DFT results

orthorhombic CsCu2Br3 [Cmcm], uniaxial ε_[010] = +1%, ε_⊥ = 0 by DFT-PBEsol => harmonic mean of the directional hole effective masses 1.644 m_e, E_strained − E_unstrained 0.079 meV/atom, uniaxial stress (tension positive) 0.139 GPa
tetragonal Cs3ZnBr5 [I4/mcm], biaxial ε_∥ = -4.5%, (001) plane by DFT-r2SCAN (remark: doubtful) => harmonic mean of the directional hole effective masses 1.846 m_e